Simulation summary

We ran r2SCAN on hexagonal Hf<sub>6</sub>PtIn<sub>2</sub> (#189) and found that its distance between the nearest hafnium and platinum atoms is 2.69 Å and its distance between the nearest hafnium and indium atoms is 3.02 Å.
When trigonal KTb(SeO<sub>4</sub>)<sub>2</sub> (#147) is calculated with r²SCAN shifted to the HSE06 gap (remark: 4f levels left out), the energy at which direct absorption first reaches 1 per micrometre is 6.58 eV, the computed excess of the optical onset over the energy gap is 0.53 eV, the energy at which direct absorption first reaches 10 per micrometre is 7.08 eV, the absorption coefficient at 589 nm from direct transitions is 0.00 per μm and the maximum theoretical PV efficiency for a 0.5-micrometer-thick absorber (direct absorption only) is 0.0 %.
When Cs2SnSe2S (C2/m) is calculated with HSE06, the computed band-gap energy is 3.00 eV.
We ran r2SCAN on CaY5Se6 (C2/m) and found that its ε<sub>2</sub> at 3 eV excluding the intraband (Drude) term is 1.1 and its ε<sub>2</sub> at 5 eV excluding the intraband (Drude) term is 6.5.
When monoclinic CsRb<sub>3</sub>Np<sub>2</sub>S<sub>6</sub> (#12) is calculated with r²SCAN+rVV10, the largest sphere-integrated spin magnetic moment is 2.87 Bohr magnetons.
We ran r2SCAN on orthorhombic Mo<sub>5</sub>Cr<sub>3</sub> (#65) and found that its single-crystal elastic constant C44 is 158 GPa, its single-crystal elastic constant C55 is 95.6 GPa and its single-crystal elastic constant C66 is 97.3 GPa.
We ran r2SCAN on ZnSO4·H2O (C2/c) and found that its effective mass of holes at 7° to the c-axis is 1.7 mₑ, its hole effective mass along the b axis is 1.9 mₑ and its hole effective mass m<sub>h</sub>* at 7° from the (100) normal is 12 mₑ.
When orthorhombic Na<sub>2</sub>PuCl<sub>5</sub> (#63) is calculated with r²SCAN+U, the energy above hull (E<sub>hull</sub>) is 50 meV/atom and the mass density is 3.09 g cm⁻³.
When monoclinic Fe<sub>3</sub>GaB (#12) is calculated with r2SCAN, the average partial charge on iron by Bader partitioning is 0.24 e, the average partial charge on gallium by Bader partitioning is -0.05 e and the average partial charge on boron by Bader partitioning is -0.67 e.
We ran r²SCAN+rVV10 on C14H9ClN4O5S (P-1) and found that its ΔH<sub>f</sub> is -0.11 eV/atom.
When orthorhombic Na<sub>2</sub>YbMoO<sub>4</sub>(PO<sub>4</sub>) (#73) is calculated with r2SCAN, the magnetisation μ<sub>0M</sub> is 0.064 T.
We ran HSE06 on C8H8O5 (P-1) and found that its computed smallest valence-to-conduction band separation at the same k-point is 4.68 eV and its computed band gap in the presence of spin-orbit coupling is 4.68 eV.
When monoclinic CuAgAl (#11) is calculated with r2SCAN, the L* value is 77, the a* value is 10, the b* is -2 and the C* is 10.
We ran r²SCAN+U on Cs2CeFe2O6 (cesium cerium iron oxide) (R-3m, rhombohedral) and found that its ΔH<sub>f</sub> is -2.07 eV/atom.
When cubic TiNbMoCo (#216) is calculated with r2SCAN, the average volume per atom is 15.0 A^3/atom.
When tetragonal Sr<sub>2</sub>Ga<sub>3</sub>Al<sub>4</sub>Sn (#115) is calculated with r2SCAN, the ε<sub>2</sub> at 0.5 eV excluding the intraband (Drude) term is 27, the ε<sub>2</sub> at 0.75 eV excluding the intraband (Drude) term is 26, the ε<sub>2</sub> at 1 eV excluding the intraband (Drude) term is 18, the ε<sub>2</sub> at 1.25 eV excluding the intraband (Drude) term is 17, the ε<sub>2</sub> at 1.5 eV excluding the intraband (Drude) term is 23 and the ε<sub>2</sub> at 2 eV excluding the intraband (Drude) term is 30.
We ran r2SCAN on cubic YRh<sub>2</sub>Zn (#225) and found that its reflection dip wavelength λ<sub>dip</sub> is 620 nm and its reflectivity at the dip wavelength is 46 %.
We ran r²SCAN+rVV10 on Rb3Pu2ZrSe6 (C2/m) and found that its selenium 4p occupation number per atom is 4.7 and its E<sub>F</sub>-referenced center of mass of the occupied Se 4p partial DOS is -3.52 eV.
When monoclinic CsFeTi<sub>2</sub>O<sub>6</sub> (#15) is calculated with r²SCAN+U, the electron DOS mass m<sub>de</sub> is 3.0 mₑ, the N<sub>C</sub> (300 K) is 1.3e+20 cm⁻³, the spacing of the two lowest conduction bands in the spin channel of the CBM is 0.02 eV, the hole mass is 14 mₑ, the valence-band density-of-states effective mass is 11 mₑ and the 300 K effective density of valence-band states N<sub>V</sub> is 9.2e+20 cm⁻³.
We ran r2SCAN on VFe6Al (P4/mmm) and found that its plasma energy ħω_p is 4.34 eV, its rms Fermi velocity ⟨v_F²⟩^(1/2) is 4.12 ×10⁵ m/s, its λ × ρ<sub>0</sub> is 12.8 ×10⁻¹⁶ Ω m², its ħω_p,min is 3.50 eV, its maximum plasma frequency is 4.70 eV and its ρλ product along the best axis is 11.7 ×10⁻¹⁶ Ω m².
We ran r2SCAN on tetragonal La<sub>2</sub>Au<sub>3</sub>Zn<sub>4</sub>Sn (#115) and found that its EFG V<sub>zz</sub> (La) is 6.06 ×10²¹ V/m², its EFG asymmetry (La) is 0.39, its modulus of the lanthanum nuclear quadrupole coupling e²Qq/h is 30.2 MHz, its highest pure quadrupole resonance frequency of lanthanum is 6.37 MHz, its EFG V<sub>zz</sub> (Sn) is -17.3 ×10²¹ V/m² and its EFG asymmetry (Sn) is 0.00.
When orthorhombic NbNi<sub>3</sub>Pd<sub>2</sub> (#65) is calculated with r2SCAN, the ε<sub>2</sub> at 0.5 eV excluding the intraband (Drude) term is 65, the ε<sub>2</sub> at 0.75 eV excluding the intraband (Drude) term is 42, the ε<sub>2</sub> at 1 eV excluding the intraband (Drude) term is 45, the ε<sub>2</sub> at 1.25 eV excluding the intraband (Drude) term is 58, the ε<sub>2</sub> at 1.5 eV excluding the intraband (Drude) term is 54 and the ε<sub>2</sub> at 2 eV excluding the intraband (Drude) term is 35.
When monoclinic Au<sub>2</sub>InGa (#12) is calculated with r2SCAN, the EFG V<sub>zz</sub> (In) is -3.53 ×10²¹ V/m², the EFG asymmetry (In) is 0.18, the modulus of the indium nuclear quadrupole coupling e²Qq/h is 65.9 MHz, the highest pure quadrupole resonance frequency of indium is 11.0 MHz, the EFG V<sub>zz</sub> (Ga) is 2.33 ×10²¹ V/m² and the EFG asymmetry (Ga) is 0.25.
When tetragonal CaCoRhSi<sub>2</sub> (#119) is calculated with r2SCAN, the computed band-gap energy is 0.00 eV.